Task: estimate the PBEsol result for AlGa2P3 (I-4m2).
Answer: unit cell dimension a 3.854 Å, c lattice constant 16.34 Å, density ρ 3.547 g/cm^3, mean nearest-neighbour (NN) spacing 2.359 Å and average distance d_avg from P to the 4 nearest atoms 2.360 Å

Task: estimate the PBEsol result for CdSb2 (P-3m1).
Answer: mean atomic volume 27 Å3/atom

Task: estimate the PET-OMat-S (machine-learned potential) result for Sn2Pb2Se3Te (Pmm2).
Answer: mean atomic volume 30 Å3/atom

Q: What does HSE03 give for the (010) surface of La3FeC3 (Cmcm) (10.6 Å film)?
A: The magnetic moment is 0.3 Bohr magnetons per atom.

Task: estimate the HISS result for a slab cut parallel to the (110) plane of Pd2TiZr (roughly 13 angstroms thick, using the ordered phase's crystallographic axes).
Answer: electron work function 3.8 eV

Q: What does PBEsol+DMFT give for Mn3P (Cmcm) (remark: not the ground state)?
A: The largest long-lived d-shell local moment in the paramagnetic state is 3.098 μB and the largest instantaneous d-shell magnetic moment is 3.369 μB.

Q: What does r2SCAN give for a neutral Ag-on-Al antisite in MgAg6Al (P4/mmm) (32-atom cell)?
A: The DOS within ~0.4 eV of EF is 0.272 states/eV per atom.

Task: estimate the r2SCAN result for neutral yttrium on the platinum site (Y_{Pt}) (5-fold site) in Al4Pt3TiY2 (P-4m2) (30-atom host supercell).
Answer: DOS within ~0.4 eV of EF 0.567 states/eV per atom

Task: estimate the MS-PBEl result for tantalum on the niobium site (Ta_{Nb}) (site 1 of 2) in WNbS4 (Cm) (1 out of 6).
Answer: DOS within ~0.4 eV of EF 0.348 states/eV per atom

Task: estimate the WC result for rock salt indium(III) phosphide (Fm-3m).
Answer: DOS within ~0.4 eV of EF 0.497 states/eV per atom

Q: What does HSE06 give for a neutral vacancy on the tantalum sublattice (V_{Ta}) in Co4IrTa (F-43m) (24-atom simulation cell, with respect to the elemental phases) (remark: doubtful: it includes the strain energy of another functional's geometry)?
A: The E_f is 2.0 eV.

Q: What does MACE-MPA-0 (machine-learned potential) give for Co8Ir4AlTaTi2 (Fmm2)?
A: The mean atomic volume is 13 Å3/atom.